## WAl5 [P6322], Cr substituting for W, 1 in 6
AM05 results
remark: doubtful: it includes the strain energy of another functional's geometry
ΔE_sub: 0.40 eV

## ZrTa2N [P4/nmm], B substituting for N, 1 in 8
HSE06 results
ΔE_sub: 2.17 eV

## Ti2TaNbO8 [Cm], N substituting for O (site 1 of 8), 1 in 32
r2SCAN results
ΔE_sub: 2.18 eV

## trigonal Ag3As2Ca3Sb [P31m], Ag-site Au (Au(Ag)), 1 of 18 replaced
r2SCAN results
ΔE_sub: -0.13 eV

## chalcopyrite BCuS2, B-site Te (Te(B)), 1 of 8 replaced
HSE06 results
remark: doubtful: it includes the strain energy of another functional's geometry
ΔE_sub: 4.47 eV

## tetragonal MnPd2Te4 [I41/amd], Te-site Se (Se(Te)), 1 of 16 replaced
HSE06 results
remark: doubtful: it includes the strain energy of another functional's geometry
ΔE_sub: -0.03 eV

## orthorhombic tungstic oxide [Pbcm], O-site S (S(O)) (site 1 of 3), 1 of 24 replaced
PBEsol results
ΔE_sub: 3.69 eV

## monoclinic BaMgS4Si [P21/m], Ba-site Cs (Cs(Ba)), 1 of 4 replaced
r2SCAN results
ΔE_sub: 2.97 eV

## tetragonal chromium mononitride [I4/mmm], Cr-site Ti (Ti(Cr)), 1 of 16 replaced
PBEsol results
ΔE_sub: -2.75 eV

## orthorhombic C2A [Fmmm], Al-site Zn (Zn(Al)) (4-fold site), 1 of 8 replaced
PET-OMat-S (machine-learned potential) results
ΔE_sub: 4.63 eV

## cubic CoMgRuTa [F-43m], Co-site Ir (Ir(Co)), 1 of 8 replaced
LDA results
remark: doubtful: it includes the strain energy of another functional's geometry
ΔE_sub: -0.97 eV

## rhombohedral Cl6Cu2InTl [R-3], In-site Ti (Ti(In)), 1 of 4 replaced
r2SCAN results
remark: doubtful: the run may have ended in a false, metastable or unconverged electronic or spin state
ΔE_sub: -1.90 eV

## tetragonal Fe2Ge3 [P-4c2], Ge-site Bi (Bi(Ge)) (5-fold site), 1 of 24 replaced
r2SCAN+rVV10 results
remark: doubtful: it includes the strain energy of another functional's geometry
ΔE_sub: 0.11 eV

## rhombohedral Ag2Br6GeSn [R3], Br-site S (S(Br)) (site 1 of 2), 1 of 18 replaced
LAK results
remark: doubtful: it includes the strain energy of another functional's geometry
ΔE_sub: 1.61 eV

## trigonal Se10Sn4Ta [P-3m1], Se-site Te (Te(Se)) (site 2 of 5), 1 of 30 replaced
LDA results
remark: doubtful: it includes the strain energy of another functional's geometry
ΔE_sub: 0.59 eV

## cubic Hf3NZn3 [Fd-3m], Hf-site Y (Y(Hf)), 1 of 12 replaced
r2SCAN+SOC results
remark: doubtful: it includes the strain energy of another functional's geometry
ΔE_sub: 0.35 eV

## tetragonal Co2FeW [P4/mmm], Fe-site Ru (Ru(Fe)), 1 of 8 replaced
SevenNet-l3i5 (machine-learned potential) results
ΔE_sub: 0.22 eV

## cubic MgNZr3 [Pm-3m], Zr-site Hf (Hf(Zr)), 1 of 24 replaced
vdW-DF2 results
remark: doubtful: it includes the strain energy of another functional's geometry
ΔE_sub: 0.15 eV

## anorpiment (diarsenic trisulfide) [P-1], S-site Br (Br(S)) (site 5 of 6), 1 of 24 replaced
HSE06+D3(BJ) results
remark: doubtful: it includes the strain energy of another functional's geometry
ΔE_sub: 0.56 eV

## rhombohedral MgO6Sc2Sn [R3], Mg-site Cu (Cu(Mg)), 1 of 4 replaced
r2SCAN+D3(BJ) results
ΔE_sub: 5.54 eV

## tetragonal Al4Co2CuRu [P4/mmm], Co-site Au (Au(Co)) (site 1 of 2), 1 of 8 replaced
HSE06 results
ΔE_sub: 0.24 eV

## rhombohedral Cd2S5Se2Zn5 [R3m], S-site Sb (Sb(S)) (site 4 of 5), 1 of 15 replaced
MACE-MPA-0 (machine-learned potential) results
ΔE_sub: 2.44 eV

## trigonal C3Hf5N3Ti [P3m1], N-site B (B(N)) (site 2 of 3), 1 of 9 replaced
r2SCAN results
ΔE_sub: 2.12 eV

## hcp Fe [P63/mmc], Ir substituting for Fe, 1 in 36
SevenNet-0 (machine-learned potential) results
ΔE_sub: -0.50 eV